When Li₃Y₂PuS₆ (C2/m) is calculated with r²SCAN, the magnitude of the Pu spin magnetic moment with spin-orbit coupling is 4.53 μ_B and the spin contribution to the total magnetic moment with SOC is 4.86 μB per formula unit.
We ran r²SCAN on HfFeIn₅ (P4/mmm) and found that its magnitude of the Fe spin magnetic moment with spin-orbit coupling is 2.47 μ_B.
When Zr₃FeIr₂ZnAl₂ (Amm2) is calculated with r²SCAN, the magnitude of the Zr spin magnetic moment with spin-orbit coupling is 0.11 μ_B and the magnitude of the Fe spin magnetic moment with spin-orbit coupling is 2.31 μ_B.
When HgMnAl₄Se₈ (P4̄) is calculated with r2SCAN+rVV10, the magnitude of the Mn spin magnetic moment with spin-orbit coupling is 4.32 μ_B.
When Ti₃Ni₂IrGa₃ (P6̄2m) is calculated with r²SCAN, the magnitude of the Ti spin magnetic moment with spin-orbit coupling is 0.28 μ_B, the magnitude of the Ni spin magnetic moment with spin-orbit coupling is 0.23 μ_B and the spin contribution to the total magnetic moment with SOC is 1.55 μB per formula unit.
When TiNi₅Pt₆ (Cmmm) is calculated with r²SCAN, the magnitude of the Ti spin magnetic moment with spin-orbit coupling is 0.18 μ_B, the magnitude of the Pt spin magnetic moment with spin-orbit coupling is 0.22 μ_B and the spin contribution to the total magnetic moment with SOC is 4.88 μB per formula unit.
When V₃WSe₈ (Cm) is calculated with r2SCAN+rVV10, the magnitude of the W spin magnetic moment with spin-orbit coupling is 0.17 μ_B.
We ran r²SCAN on Ca₃PtO₆ (R3̄) and found that its magnitude of the Pt spin magnetic moment with spin-orbit coupling is 0.43 μ_B, its magnitude of the O spin magnetic moment with spin-orbit coupling is 0.12 μ_B and its spin contribution to the total magnetic moment with SOC is 1.37 μB per formula unit.
When La₂RuCu₃Sn₄ (P4̄m2) is calculated with r²SCAN, the magnitude of the Ru spin magnetic moment with spin-orbit coupling is 0.84 μ_B.
When K₂SrUCl₈ (P2/m) is calculated with r2SCAN+U, the magnitude of the U spin magnetic moment with spin-orbit coupling is 1.76 μ_B and the spin contribution to the total magnetic moment with SOC is 1.89 μB per formula unit.
We ran r²SCAN on Rb₂PaPuO₆ (P4/mmm) and found that its magnitude of the Pu spin magnetic moment with spin-orbit coupling is 2.56 μ_B.
When TlUF5 (P21/c) is calculated with r2SCAN+U, the magnitude of the U spin magnetic moment with spin-orbit coupling is 1.56 μ_B and the spin contribution to the total magnetic moment with SOC is 1.90 μB per formula unit.
We ran r2SCAN+U on Ba2PuO5 (C2/c) and found that its magnitude of the Pu spin magnetic moment with spin-orbit coupling is 1.83 μ_B.
We ran r²SCAN on Ce₃Y₂ThS₆ (C2/m) and found that its magnitude of the Ce spin magnetic moment with spin-orbit coupling is 0.97 μ_B.
We ran r²SCAN on Cm₃SiS₆Cl (P2₁) and found that its abs(ms) on Cm (SOC) is 6.51 μ_B.
We ran r2SCAN+U+rVV10 on MnICl (P2₁/m) and found that its magnitude of the Mn spin magnetic moment with spin-orbit coupling is 4.48 μ_B.
When Tl₃USe₄ (P2/c) is calculated with r2SCAN+rVV10, the magnitude of the U spin magnetic moment with spin-orbit coupling is 1.26 μ_B.
When Cs3Na2UCl9 (P-3m1) is calculated with r2SCAN+U, the magnitude of the U spin magnetic moment with spin-orbit coupling is 1.76 μ_B and the spin contribution to the total magnetic moment with SOC is 1.89 μB per formula unit.
We ran r²SCAN on CuHf2F11 (C2/c) and found that its magnitude of the Cu spin magnetic moment with spin-orbit coupling is 1.26 μ_B and its spin contribution to the total magnetic moment with SOC is 2.00 μB per formula unit.
We ran r²SCAN on Co2Ni5Ir2 (P-1) and found that its magnitude of the Co spin magnetic moment with spin-orbit coupling is 1.98 μ_B, its magnitude of the Ni spin magnetic moment with spin-orbit coupling is 0.82 μ_B, its magnitude of the Ir spin magnetic moment with spin-orbit coupling is 0.50 μ_B and its spin contribution to the total magnetic moment with SOC is 8.50 μB per formula unit.
When Co8Pt (I4/mmm) is calculated with r²SCAN, the magnitude of the Co spin magnetic moment with spin-orbit coupling is 1.97 μ_B, the magnitude of the Pt spin magnetic moment with spin-orbit coupling is 0.36 μ_B and the spin contribution to the total magnetic moment with SOC is 15.21 μB per formula unit.
When AcPuO₅H (C2/c) is calculated with r²SCAN, the magnitude of the Pu spin magnetic moment with spin-orbit coupling is 1.77 μ_B.
When NpSbBr₆ (C2) is calculated with r2SCAN+rVV10, the magnitude of the Np spin magnetic moment with spin-orbit coupling is 3.63 μ_B.
We ran r²SCAN on KHgCdF₆ (P312) and found that its magnitude of the Hg spin magnetic moment with spin-orbit coupling is 0.29 μ_B and its spin contribution to the total magnetic moment with SOC is 0.97 μB per formula unit.
When Fr₂EuAgF₆ (Fm3̄m) is calculated with r²SCAN, the magnitude of the Eu spin magnetic moment with spin-orbit coupling is 5.91 μ_B.
When RaCeCuS₃ (Cmcm) is calculated with r2SCAN+rVV10, the magnitude of the Ce spin magnetic moment with spin-orbit coupling is 0.98 μ_B.
We ran r2SCAN+U on MnSnGeO₅ (C2/c) and found that its magnitude of the Mn spin magnetic moment with spin-orbit coupling is 4.17 μ_B.
When Tl₃NpF₇ (Cm) is calculated with r2SCAN+U, the magnitude of the Np spin magnetic moment with spin-orbit coupling is 2.46 μ_B and the spin contribution to the total magnetic moment with SOC is 2.87 μB per formula unit.
We ran r²SCAN on LiBa₂PuO₆ (Fm3̄m) and found that its magnitude of the Pu spin magnetic moment with spin-orbit coupling is 1.07 μ_B.
We ran r2SCAN+U on CsV2WO8 (P-3m1) and found that its magnitude of the V spin magnetic moment with spin-orbit coupling is 0.18 μ_B, its magnitude of the W spin magnetic moment with spin-orbit coupling is 0.33 μ_B and its spin contribution to the total magnetic moment with SOC is 0.99 μB per formula unit.
We ran r²SCAN on GdWO₄I (C2/m) and found that its magnitude of the Gd spin magnetic moment with spin-orbit coupling is 6.85 μ_B and its spin contribution to the total magnetic moment with SOC is 6.97 μB per formula unit.
When PaPuN₂Se (I4mm) is calculated with r²SCAN, the magnitude of the Pu spin magnetic moment with spin-orbit coupling is 4.01 μ_B and the spin contribution to the total magnetic moment with SOC is 4.82 μB per formula unit.